DFT results

Cr4O4BrCl3, sheet; HSEsol (remark: doubtful: it includes the strain energy of another functional's geometry); E_mix (reference: CrOBr and CrOCl sheets of the same type) -0.528 meV per atom